Computed values

r²SCAN predicts that Mn₇N₉W₂ (space group C2, monoclinic) has a modulus of elasticity in shear of 51 GPa and a Young modulus of 135 GPa.